DFT results

Task: estimate the PBE0-D3(BJ)//ωB97X-D3(BJ) result for the ligand-exchange pathway from NbBr5 + SiH2Cl2 to NbBr4Cl + SiH2BrCl in the gas phase (remark: not checked against measurements).
Answer: molar reaction enthalpy Δ_rH at T = 298 K 5.3 kJ mol⁻¹

Q: What does HSE06 on r2SCAN geometries give for an O atom (of a hydroxyl; neighbours Zn at 2.13 Å (which has 5 O), In at 2.20 Å (6 O), In at 2.28 Å (5 O); H at 1.003 Å; 1.0 Å from the defect) at interstitial H (charge +1; as a hydroxyl; nearest metals Zn at 2.4 Å, In at 2.6 Å, Ga at 2.6 Å, In at 2.7 Å and In at 2.8 Å) in non-crystalline In–Ga–Zn oxide with [In]:[Ga]:[Zn] = 10:1:1 (remark: such values missed their lab check; a learned potential made the glass)?
A: The C_Q(¹⁷O) is -3.73 MHz and the quadrupolar asymmetry is 0.69.

Task: estimate the HSE06 ΔSCF on r2SCAN+rVV10 geometries result for a C atom (in C4H12NSi; bonded to 3 H and C; one of 2 alike) of the adsorbed product of the step N-H* + SiH2(NEt2)2 → N-SiH2(NEt2)* + HNEt2 on β-Si3N4 (0001) with surface densities of 6.0 nm⁻² for NH2 and 6.0 nm⁻² for NH (at a coverage of 0.67/nm²) (remark: its lab check passed, but had no case like this; the product may have lower forms).
Answer: C 1s XPS peak position on a binding-energy scale zeroed at the adsorbate-free surface's vacuum level and calibrated with one measured line 289.33 eV

Task: estimate the RPBE//rev-vdW-DF2 result for CHCHNH(ads) on NiAl(110) with Al/Ni termination (remark: the same calculation in rev-vdW-DF2 missed its lab check).
Answer: formation energy referenced to gas-phase CH4, NH3 and H2 3.32 eV

Q: What does ωB97M-V//r2SCAN+rVV10 give for the reaction Hf* + F* + HBr(g) → HfBr* + HF(g) at a top Hf atom (originally bonded to 5 F and 1 O) on amorphous HfO2 surface with an F coverage of 6.7 nm⁻² (1.19 nm² supercell) (remark: not checked against measurements; one patch of a glass that a learned potential made; the surface is metastable, as it has a lower form)?
A: The ligand uptake energy (negative = exothermic) is 0.10 eV.

Q: What does r2SCAN ΔSCF give for an O atom (bonded to 2 W at 2.15 to 2.16 Å and 2 Hf at 2.21 to 2.35 Å; 1.6 Å into the amorphous HfO2 from the electrode's outer plane) in a stack of amorphous HfO2 sandwiched between W(110) electrodes with 6.2 additional O atoms/nm² (remark: atoms' shifts narrowly missed their lab check; one small model of the interface; the stack has a lower, rebuilt form; the oxide's binding energies are probably too high)?
A: The XPS binding energy of O 1s with respect to the Fermi level, calibrated to a single experimental line is 530.72 eV.

Task: estimate the rev-vdW-DF2 result for Cu(hfac)(cod) adsorbed on Cu(111) (cod: 1,5-cyclooctadiene, hfac: hexafluoroacetylacetonate) (remark: some starts fell apart, so it may be short-lived).
Answer: nearest-neighbor distance from adsorbate Cu to surface Cu 2.83 Å, longest C–C bond in the adsorbed species 1.55 Å, r_max(Cu–C), adsorbate-internal bonds 2.09 Å, r_max(Cu–O), adsorbate-internal bonds 2.02 Å, r_max(O–C), adsorbate-internal bonds 1.27 Å and r_max(C–F), adsorbate-internal bonds 1.36 Å

Q: What does PBEsol ΔSCF on r2SCAN+rVV10 geometries give for a surface Al atom (bonded to 3 O, and to Cl of the adsorbate; 0.5 Å above the adsorbate-free surface's top heavy atom; one of 2 alike) beside the adsorbed product of the step HfCl3* → HfCl2* + Cl* (earlier: HfCl4 dissociates at its bond to Cl) on bare α-Al2O3 (0001) substrate (at a coverage of 0.73/nm²) (remark: its lab check passed, but had no case like this; the product may have lower forms)?
A: The Al 2p3/2 core-level shift with respect to the substrate line is -0.60 eV.

Q: What does RPA@PBEsol//r2SCAN+rVV10 give for HCl on Cl-terminated Si0.5Ge0.5(100)-(2×1), with one Cl per dimer atom (adsorbed without dissociation, 0.82/nm²) (remark: not checked against measurements; one random arrangement of the alloy)?
A: The adsorption energy E_ads (negative = exothermic) is -0.12 eV.

Task: estimate the r2SCAN+rVV10 result for GaN(10-10) (initially clean) + 2.0 HF(ads) per nm² (0.99 nm² supercell).
Answer: mean atoms-in-molecules (AIM) charge by Bader partitioning for added F with Ga coordination number 1 -0.77 e and mean length of the F-Ga bonds formed by added F with Ga coordination number 1 1.778 Å

Q: What does RPBE//rev-vdW-DF2 give for HCN* ⟶ CH* + N* at the Al-terminated (110) facet of γ-phase TiAl (remark: not checked against measurements)?
A: The energy change of the surface reaction, each species adsorbed on its own is -1.13 eV.

Task: estimate the scalar-relativistic r2SCAN result for a neutral Ar atom interacting with a neutral Kr atom in vacuum (lowest state found, referenced to the free atoms) (remark: this method missed its lab check on noble gases' repulsion below 80 eV).
Answer: interaction energy ΔE_int at 0.2 Å 11820.1 eV, interaction energy ΔE_int at 0.25 Å 7230.7 eV, interaction energy ΔE_int at 0.3 Å 4713.6 eV, interaction energy ΔE_int at 0.35 Å 3255.6 eV, interaction energy ΔE_int at 0.4 Å 2352.8 eV and interaction energy ΔE_int at 0.45 Å 1714.8 eV